Calculated properties

Crystal	Symmetry	System	Functional	Remark	Result
amorphous In-Ga-Zn oxide (In:Ga:Zn = 3:1:1)	-	O atom (bonded to 2 In and 1 Ga; 3.62 Å from the defect) at an O vacancy with one H 3.6 Å away (charge -1; as H on metal; the missing O was bonded to 2 In and 1 Zn; the metals nearest to the vacant site are In at 1.6 Å, In at 2.1 Å, In at 2.2 Å, Zn at 2.6 Å and Zn at 3.1 Å)	HSE06 on r2SCAN geometries	such values missed their lab check; a learned potential made the glass; it may ionize in a larger cell; metals trap two of the electrons, and in HSE06 such forms are almost never as stable as charge +1	¹⁷O C_Q 4.49 MHz
InAl₃As₄	P4̄3m, no. 215	carbon-for-aluminum substitution, ordered phase of the alloy, optimal growth conditions for incorporation, chemical potentials of 0 eV (C) and -1.25 eV (Al) relative to their elemental references	r2SCAN with HSE06 band edges	an unsure finite-size correction; not checked against measurements	defect formation energy of the -3 charge state for EF at the valence band edge 10.52 eV
F/a-HfO₂ at 6.7 F atoms nm⁻²	-	Si atom (in Cl5Si2; bonded to 2 Cl and Si, and to F of the surface) of reacted Si2Cl6 (split into Cl5FSi2 (with F from the slab, on Hf) and Cl (on Hf)), adsorbed at a surface density of 0.84 × 10¹⁴ per cm²	r2SCAN ΔSCF on r2SCAN+rVV10 geometries	its lab check passed, but had no case like this; one small patch, and a learned potential made the glass; the surface is metastable, as it has a lower form; other products may be lower	binding energy Eb of the silicon 2p3/2 level with respect to the vacuum level of the surface without adsorbates (calibrated to one measured line) 109.37 eV
amorphous indium zinc oxide with an atomic In:Zn ratio of 1:2	-	O atom (bonded to 2 In and 2 Zn at 2.03 to 2.24 Å), no defects, quench #5	HSE06 on r2SCAN geometries	such values missed their lab check; a learned potential made the glass	¹⁷O C_Q 4.34 MHz
amorphous In-Ga-Zn oxide (In:Ga:Zn = 1:4:1)	-	In atom (bonded to 5 O; 3.83 Å from the defect) at an O vacancy holding one H (charge -1; as H on metal; the missing O was bonded to 3 Ga; nearest metals Ga at 1.7 Å, Ga at 1.7 Å, Ga at 1.7 Å, Ga at 3.5 Å and Ga at 3.7 Å)	HSE06 on r2SCAN geometries	such values missed their lab check, which had only other elements; a learned potential made the glass; metals trap two of the electrons, and in HSE06 such forms are almost never as stable as charge +1	C_Q(¹¹⁵In) 185 MHz
the reaction Zr(N(CH3)2)4* → Zr(CH3NCH2)(N(CH3)2)3* + H* on Al-terminated D023-ZrAl3(110)	-	-	optB88-vdW//rev-vdW-DF2	this method puts whole depositions too far uphill	reaction energy with each species adsorbed separately -0.25 eV
t-KNbO₃(001) (space group P4mm) between Ni-terminated NiAl(001) electrodes in short circuit	-	16 cation-plane slab terminated by NbO₂ at the bottom and KO at the top, NiAl electrodes (CsCl structure type) strained in-plane to the film, abrupt interfaces, single domain, P up (away from the bottom interface)	LDA on r2SCAN+rVV10 geometries	not checked against measurements; sensitive to the k-mesh; carriers spilled into the film in r2SCAN+rVV10, so barriers and fields reflect a pinned band edge, not the interface	out-of-plane internal field E_int in the film (positive if parallel to the polarization) -0.3 MV/cm
platinum dialuminide (PtAl₂)	Fm3̄m, no. 225	fluorite-type structure, at 8 GPa hydrostatic pressure, shear on (001) along [110] with other stresses relaxed, stress and strain relative to the pressurized state	RPBE	past the first instability in r2SCAN	τ_true at shear strain γ = 10.5% 4.21 GPa; τ_true at shear strain γ = 14% 5.17 GPa; τ_true at shear strain γ = 17.5% 5.48 GPa; τ_true at shear strain γ = 21% 5.70 GPa; τ_true at shear strain γ = 24.5% 5.86 GPa; τ_true at shear strain γ = 28% 5.75 GPa
the reaction RhCl(PF3)2* → RhCl(PF3)* + PF3* on Rh(111) precovered with 23.5 B per nm²	-	1.57 nm² cell	rev-vdW-DF2	this method missed its lab check on clean surfaces' barriers; the surface itself rearranges; a bond is so stretched that an adsorbate may be little more than its pieces; the layer rearranges into a higher form than its reference, and a lower one may exist; it may split as it lands; the layer has a lower arrangement that the search missed; the barrier may be far too high, as the path may not begin at the reactant's lowest pose; the search may have missed a lower arrangement of the layer	forward barrier Ea,fwd, referenced to the adsorbed reactant 1.05 eV
amorphous In-Ga-Zn oxide (In:Ga:Zn = 1:3:6)	-	O atom (bonded to 2 Ga and 1 Zn; 3.73 Å from the defect) at interstitial H (charge -1; as H on metal; nearest metals Zn at 1.6 Å, Zn at 1.7 Å, Zn at 2.8 Å, Zn at 2.8 Å and Ga at 2.9 Å)	r2SCAN	such values missed their lab check; a learned potential made the glass; usually not the lowest form at this charge; includes a lasting rearrangement of the glass	¹⁷O C_Q 6.01 MHz; η (EFG) 0.26
monoclinic HfO₂(001) slab confined between the (001) faces of two TaN electrodes	-	N atom (bonded to 5 Ta at 2.07 to 2.70 Å; 3.2 Å from the defect's centre; in the electrode's outer plane) at C on O's site (2.2 Å into the monoclinic HfO2(001) from the electrode's outer plane) in a stack	PBEsol ΔSCF on r2SCAN geometries	atoms' shifts narrowly missed their lab check; one small model of the interface; the stack has a lower, rebuilt form	XPS binding-energy shift of N 1s from the same atom's defect-free value -0.44 eV; N 1s core-level shift in the initial-state approximation, with respect to the same atom in the absence of the defect -0.42 eV; final-state term of ΔEB(N 1s) relative to the same atom in the defect-free model -0.02 eV
Ir diffusion in bulk hcp Ru	-	-	PBEsol	the same calculation in r2SCAN missed its lab check	energy of substitutional Ir relative to the lowest-energy Ir configuration there 0.00 eV; energy of the Ir_Ru–v_Ru pair above the most favourable Ir configuration there 3.01 eV